DFT results

Q: What does a hydrogen-like model (on r2SCAN's band mass) give for an interstitial hydrogen atom (H_i) in rhombohedral rhenium gallium arsenide Re6GaAs13 (space group R3m, #160) (remark: a hydrogen-like estimate)?
A: The defect's donor level, below the conduction-band bottom is 0.00 eV and the defect's deepest level, from the nearer band edge is 0.00 eV.